When RhPb2 (I4/mcm) is measured, the superconducting temperature is 2.66 K (C16).
Q: What does isotropic Eliashberg theory in r2SCAN give for RhPb2 [I4/mcm]?
A: The superconducting temperature by isotropic Eliashberg theory in r2SCAN is 1.2 K.

Task: estimate the isotropic Eliashberg theory in r2SCAN result for LaTh<sub>2</sub> [P-3m1].
Answer: superconducting temperature by isotropic Eliashberg theory in r2SCAN 8.0 K

Task: estimate the isotropic Eliashberg theory in r2SCAN result for TiGa<sub>2</sub>Si [I4/mmm].
Answer: superconducting temperature by isotropic Eliashberg theory in r2SCAN 3.9 K

Task: estimate the isotropic Eliashberg theory in r2SCAN result for Tc2OsC [P-6m2].
Answer: superconducting temperature by isotropic Eliashberg theory in r2SCAN 0.5 K

When Mo3Re (phase not stated) is measured, the superconducting temperature is 10 K.
Task: estimate the isotropic Eliashberg theory in r2SCAN result for Mo<sub>3</sub>Re [Fm-3m].
Answer: superconducting temperature by isotropic Eliashberg theory in r2SCAN 13.2 K

Q: What does isotropic Eliashberg theory in r2SCAN give for Sr<sub>2</sub>NiCu [P6<sub>3</sub>/mmc]?
A: The superconducting temperature by isotropic Eliashberg theory in r2SCAN is 0.0 K.

Q: What does isotropic Eliashberg theory in r2SCAN give for Rb<sub>2</sub>Au<sub>3</sub>Te<sub>3</sub> [P-62m]?
A: The superconducting temperature by isotropic Eliashberg theory in r2SCAN is 0.0 K.

Q: What does isotropic Eliashberg theory in r2SCAN give for ZrAs<sub>2</sub> [P4/nmm]?
A: The superconducting temperature by isotropic Eliashberg theory in r2SCAN is 1.5 K.

Q: What does isotropic Eliashberg theory in r2SCAN give for Ac<sub>4</sub>Bi<sub>3</sub>Po [Pm-3m]?
A: The superconducting temperature by isotropic Eliashberg theory in r2SCAN is 0.0 K.

Q: What does isotropic Eliashberg theory in r2SCAN give for CePt<sub>5</sub>Si [P4/mmm]?
A: The superconducting temperature by isotropic Eliashberg theory in r2SCAN is 0.0 K.

Task: estimate the isotropic Eliashberg theory in r2SCAN result for PtCuBe<sub>2</sub> [I4/mmm].
Answer: superconducting temperature by isotropic Eliashberg theory in r2SCAN 1.7 K

Q: What does isotropic Eliashberg theory in r2SCAN give for TiCuAl<sub>2</sub> [P4/mmm]?
A: The superconducting temperature by isotropic Eliashberg theory in r2SCAN is 0.0 K.

Task: estimate the isotropic Eliashberg theory in r2SCAN result for Li<sub>6</sub>TlGe [P4/mmm].
Answer: superconducting temperature by isotropic Eliashberg theory in r2SCAN 2.5 K

Q: What does isotropic Eliashberg theory in r2SCAN give for ThBiSb [P4/nmm]?
A: The superconducting temperature by isotropic Eliashberg theory in r2SCAN is 0.0 K.

Q: What does isotropic Eliashberg theory in r2SCAN give for YZrN<sub>2</sub> [I4<sub>1</sub>/amd]?
A: The superconducting temperature by isotropic Eliashberg theory in r2SCAN is 6.4 K.

Task: estimate the isotropic Eliashberg theory in r2SCAN result for RhCuBe2 [Fm-3m].
Answer: superconducting temperature by isotropic Eliashberg theory in r2SCAN 0.0 K

Task: estimate the isotropic Eliashberg theory in r2SCAN result for LuYHg<sub>2</sub> [Fm-3m].
Answer: superconducting temperature by isotropic Eliashberg theory in r2SCAN 0.5 K

In experiments on HfN (Fm-3m), the superconducting temperature is 6.2 K.
Task: estimate the isotropic Eliashberg theory in r2SCAN result for rock-salt HfN [Fm-3m].
Answer: superconducting temperature by isotropic Eliashberg theory in r2SCAN 13.1 K

Task: estimate the isotropic Eliashberg theory in r2SCAN result for MgTiRh<sub>2</sub> [Fm-3m].
Answer: superconducting temperature by isotropic Eliashberg theory in r2SCAN 0.0 K

Task: estimate the isotropic Eliashberg theory in r2SCAN result for ScPdH<sub>3</sub> [Cmcm].
Answer: superconducting temperature by isotropic Eliashberg theory in r2SCAN 9.7 K

Q: What does isotropic Eliashberg theory in r2SCAN give for Na<sub>2</sub>PdZnH<sub>6</sub> [Fm-3m]?
A: The superconducting temperature by isotropic Eliashberg theory in r2SCAN is 7.6 K.

Q: What does isotropic Eliashberg theory in r2SCAN give for Zr<sub>3</sub>TcOs<sub>2</sub> [Immm]?
A: The superconducting temperature by isotropic Eliashberg theory in r2SCAN is 0.0 K.

Q: What does isotropic Eliashberg theory in r2SCAN give for Li<sub>2</sub>RhIn [F-43m]?
A: The superconducting temperature by isotropic Eliashberg theory in r2SCAN is 0.0 K.

Task: estimate the isotropic Eliashberg theory in r2SCAN result for PtHgCd [Pmmm].
Answer: superconducting temperature by isotropic Eliashberg theory in r2SCAN 0.0 K

Q: What does isotropic Eliashberg theory in r2SCAN give for NaCa<sub>4</sub>Be<sub>5</sub>Si<sub>5</sub> [P-6m2]?
A: The superconducting temperature by isotropic Eliashberg theory in r2SCAN is 0.2 K.

Q: What does isotropic Eliashberg theory in r2SCAN give for TiSiS [P4/nmm]?
A: The superconducting temperature by isotropic Eliashberg theory in r2SCAN is 0.0 K.

Task: estimate the isotropic Eliashberg theory in r2SCAN result for RaAcPt2 [P21/m].
Answer: superconducting temperature by isotropic Eliashberg theory in r2SCAN 0.0 K

Task: estimate the isotropic Eliashberg theory in r2SCAN result for LaRhH<sub>3</sub> [Pm-3m].
Answer: superconducting temperature by isotropic Eliashberg theory in r2SCAN 2.9 K

Task: estimate the isotropic Eliashberg theory in r2SCAN result for Li<sub>2</sub>ZrHgCd<sub>2</sub> [P4/mmm].
Answer: superconducting temperature by isotropic Eliashberg theory in r2SCAN 0.7 K

As measured, RhAs (Pnma) has a superconducting temperature of 0.58 K (B31).
Task: estimate the isotropic Eliashberg theory in r2SCAN result for RhAs [Pnma].
Answer: superconducting temperature by isotropic Eliashberg theory in r2SCAN 0.6 K

Q: What does isotropic Eliashberg theory in r2SCAN give for Pd3Pb [I4/mmm]?
A: The superconducting temperature by isotropic Eliashberg theory in r2SCAN is 0.0 K.

Task: estimate the isotropic Eliashberg theory in r2SCAN result for cubic antiperovskite La<sub>3</sub>AlN.
Answer: superconducting temperature by isotropic Eliashberg theory in r2SCAN 0.1 K